DFT results

1. reaction Ru(EtCp)(dmpd)* → Ru(dmpd)* + (EtCp)* on Ru(0001) precovered with 1.3 (EtCp) per nm², 1.59 nm² cell, dmpd: 2,4-dimethylpentadienyl: harmonic transition-state theory on optB88-vdW//rev-vdW-DF2 (remark: the same calculation in rev-vdW-DF2 missed its lab check on clean surfaces' barriers; DFT didn't follow the whole path; the saddle is mainly another motion than the bond's breaking; may be too fast, as any rise to the separated fragments isn't counted) log10 k_fwd (s⁻¹) at 200 °C 1.3, log10 k_fwd (s⁻¹) at 300 °C 3.3, log10 k_fwd (s⁻¹) at 400 °C 4.7
2. amorphous In-Ga-Zn oxide (In:Ga:Zn = 1:3:2), O atom (bonded to 2 Ga and 2 Zn; 3.88 Å from the defect) at interstitial H (charge -1; as a hydroxyl; nearest metals Ga at 2.4 Å, Zn at 2.6 Å, In at 2.9 Å, Zn at 3.0 Å and Zn at 3.0 Å): r²SCAN (remark: not checked against measurements; a learned potential made the glass; metals trap two of the electrons, and in HSE06 such forms are almost never as stable as charge +1; includes a lasting rearrangement of the glass; without the cell's charged background, about 0.2 eV higher per unit of positive charge; with the core hole its sign may differ) ΔE_B(O 1s, initial state) with respect to the pristine-film O average 0.90 eV, initial-state O 1s core-level binding energy shift relative to the same atom in the defect-free structure 0.13 eV
3. elementary step C2H6* → C2H5* + H* at the Al/Ni-terminated (110) surface of NiAl: harmonic transition-state theory on rev-vdW-DF2 (remark: this method missed its lab check on barriers) log10 k_fwd (s⁻¹) at 200 °C -1.1, log10 k_fwd (s⁻¹) at 300 °C 1.1, log10 k_fwd (s⁻¹) at 400 °C 2.6, log₁₀(k_−1/s⁻¹), reverse step, per site with θ = 1 for each reacting adsorbate, T = 300 °C 7.3, common logarithm of the reaction probability per molecule striking the surface from the gas at 300 °C -11.2
4. AlMe3 adsorbed on GaN(10-10), with one OH on each top Ga and one H on each top N, coverage 1.01 per nm², intact: ωB97M-V//r2SCAN+rVV10 (remark: not checked against measurements) E_ads (vs. ½ Al2Me6) -1.02 eV
5. clean (010)-oriented NiSi surface (Pnma convention, b shorter than a and c), surface Ni atom (bonded to H and 4 Si, and to Si of the adsorbate; 0.3 Å above the adsorbate-free surface's top heavy atom) beside intact adsorbed SiH(NMe2)3, at a coverage of 0.89/nm²: r2SCAN ΔSCF on r2SCAN+rVV10 geometries (remark: its lab check passed, but had no case like this; the thin slab distorts; the surface is metastable, as it has a lower form; its calibration, in a metal, may not carry over; at best metastable, as a reacted form is lower) Ni 2p3/2 core-electron binding energy (CEBE) from E_F on a scale anchored to one measured line 853.81 eV
6. hexagonal NbSi2 (space group P6222), γ-line for a rigid shift of 1/3[11-20] on the (0001) plane, cut between adjacent atomic planes with a spacing of 2.19 Å: r²SCAN modulus of the Burgers vector for this slip 4.794 Å
7. Si, Ge_Si-Fe_i associate, charge +1, spin 3/2, about Cs symmetry, nucleus: Si with 4 Si at 2.33 to 2.35 Å, 4.8 Å from the atom with the most spin: HSE (remark: the isotropic part lacks core polarization) isotropic hyperfine interaction with the ²⁹Si nucleus -5.75 MHz, anisotropic part b of the silicon-29 hyperfine interaction (where A∥ = a + 2b) -1.08 MHz
8. the reaction AlH2F* → AlH2* + F* on Al-terminated RuAl(100): r2SCAN+rVV10//rev-vdW-DF2 (remark: this method puts whole depositions too far uphill) energy of reaction with all species adsorbed separately 0.58 eV
9. SiF(ads) on RuSi(110) (CsCl structure type), mixed Ru–Si termination, surface cell area 0.97 nm²: rev-vdW-DF2 (remark: not checked against measurements; the surface itself rearranges; at best metastable in rev-vdW-DF2) coverage-dependent average formation energy per adsorbate, θ = 14.4 nm⁻², relative to HF, SiH4 and H2 in the gas phase -1.15 eV
10. non-crystalline Si3N4 with 4.3 surface NH2 and 4.3 surface NH per square nanometer, reaction NH2* + OctPO3H2 → C8H18O3P* + NH3 (OctPO3H2 = octylphosphonic acid), supercell area 2.33 nm², p_gas = 10 Pa: transition-state theory on rev-vdW-DF2//r2SCAN+rVV10 (remark: this method missed its lab check on sticking probabilities; its edge-sharing tetrahedra may be unusually reactive; one patch of a glass that a learned potential made; the slab has a lower form; with estimated vibrations) k_B T² d ln k/dT for the reaction from the adsorbed state at 250 °C 0.69 eV, log10 of the rate constant from the adsorbed state in s⁻¹ at 250 °C 7.2, log10 of the reaction probability at 250 °C 0.0
11. amorphous indium gallium zinc oxide with an atomic ratio of In:Ga:Zn = 3:2:1, O atom (bonded to 1 In, 1 Ga and 1 Zn; 2.91 Å from the defect) at an O vacancy (charge +2; the missing O was bonded to 2 In and 1 Zn; nearest metals In at 2.3 Å, In at 2.6 Å, Zn at 2.8 Å, Ga at 2.9 Å and Ga at 3.4 Å): LAK on r2SCAN geometries (remark: such values missed their lab check; a learned potential made the glass) ¹⁷O NMR quadrupolar coupling parameter C_Q 4.45 MHz
12. amorphous hydrogenated silicon with 10 at.% hydrogen content (simulated as H12Si108), one NH3 molecule, at one cell's bottleneck, in a ring of 17 Si atoms, centred 0.81 Å from the nearest atom of the undisturbed glass, closest contact H to H 1.64 Å, at the transition state: r2SCAN+rVV10 (remark: a learned potential made the glass; for the intact gas, which may also react with the glass) highest harmonic frequency of the guest (host atoms fixed) 3440 cm-1, 2nd highest guest harmonic frequency in the frozen-host approximation 3370 cm-1, 3rd highest guest harmonic frequency in the frozen-host approximation 3260 cm-1, guest harm. vib. freq. (4th highest, glass fixed) 1600 cm-1, guest harm. vib. freq. (5th highest, glass fixed) 1560 cm-1, guest harm. vib. freq. (6th highest, glass fixed) 1300 cm-1
13. O-covered TiN(111) (1 ML O in the sites the next N layer would occupy), 1/3 of the O carrying H, reaction O-H* + MoF6 → O-MoF5* + HF, supercell area 0.93 nm², p_gas = 10 Pa: transition-state theory on r2SCAN+rVV10 (remark: this method missed its lab check on sticking probabilities) log10(k_−1/s⁻¹) for the reverse step at 250 °C 8.8, log10 of the reaction probability at 250 °C 0.0
14. InGaZnO4 with an amorphous structure, O atom (bonded to 1 In and 3 Zn; 3.30 Å from the defect) at interstitial H (charge -1; as a hydroxyl; nearest metals Zn at 2.4 Å, Zn at 2.6 Å, In at 2.8 Å, In at 2.8 Å and In at 2.9 Å): r²SCAN (remark: not checked against measurements; a learned potential made the glass; it may ionize in a larger cell; metals trap two of the electrons, and in HSE06 such forms are almost never as stable as charge +1; without the cell's charged background, about 0.2 eV higher per unit of positive charge; with the core hole its sign may differ) ΔE_B(O 1s, initial state) with respect to the pristine-film O average -0.01 eV, initial-state O 1s core-level binding energy shift relative to the same atom in the defect-free structure -0.21 eV
15. amorphous HfO2 with 6.7 OH per nm², WCl5 adsorbed, 1.19 nm² cell: r2SCAN+rVV10 (remark: includes a rearrangement of the surface; one patch of a glass that a learned potential made) change in the surface-normal dipole moment per cell on adsorption, positive if its positive end is on the vacuum side -0.53 e Å, zero-point vibrational energy correction to E_ads 0.03 eV, adsorption entropy from harmonic vibrational frequencies at 250 °C and 1 bar -196 J/(mol K)
16. uncovered (111) face of iridium, C atom (bonded to 2 O and C) of intact adsorbed EtCOOH, at a coverage of 0.98/nm²: RPBE ΔSCF on r2SCAN+rVV10 geometries (remark: its lab check passed, but had no case like this) C 1s core-electron binding energy (CEBE) from E_F on a scale anchored to one measured line 287.39 eV